First-principles data

HSE06+D3 run on La2PbI2 in R-3m, +1% biaxial strain in the (001) plane, other dimensions held finished: average nearest-neighbor distance = 3.277 angstrom, shortest center-to-vertex distance in the La coordination polyhedron = 3.245 angstrom, longest La–X distance (X = first-shell neighbor) = 3.324 angstrom
HISS run on Fe1 Ge2 Sc2 Sn4 in I4/mmm, #139 (remark: doubtful) finished: density of states within about 0.2 eV of the Fermi energy = 0.113 states/eV per atom
r2SCAN meta-GGA run on Pb3 Te7 Zn4 in Cm, #8 finished: V/N = 35.1 Å^3/atom
DFT (PBEsol) run on Al12 Mn1 in Im-3, #204, P = 5 GPa finished: V/N = 15.0 Å^3/atom
r²SCAN-L run on Ca3 La1 Se4 in Cmmm, #65, uniaxial strain ε = -0.75% along [010] finished: density of states within about 0.2 eV of the Fermi energy = 0.296 states/eV per atom
MACE-MPA-0 (machine-learned potential) run on Cr3 Ge2 W3 in R32, #155 finished: lowest optical phonon frequency at Γ (imaginary shown as negative) = 90.85 cm^-1
OFR2 run on Ti2NbVSi4 in Pmmm, -1.5% biaxial strain in the (010) plane finished: V/N = 14.0 Å^3/atom
PET-MAD-S 1.6+D3(BJ) (machine-learned potential) run on Br2 Fr3 H1 in P-3m1, #164 finished: lowest optical phonon frequency at Γ (imaginary shown as negative) = 22.05 cm^-1
DFT (PBEsol) run on Nb1 Ni4 Si4 Zr2 in Imm2, #44 finished: V/N = 13.6 Å^3/atom
HSE06 hybrid DFT run on Ga2 Hf6 Ni1 in P-62m, #189 finished: calculated VBM–CBM gap = 0.00 eV
DFT (PBEsol) run on Bi1 Li9 Sb2 in Immm, #71, (001)-plane biaxial strain: +0.75% finished: calculated VBM–CBM gap = 0.56 eV
revTPSS run on Pd7 Ta1 in Fm-3m, #225 finished: density of states within about 0.2 eV of the Fermi energy = 0.838 states/eV per atom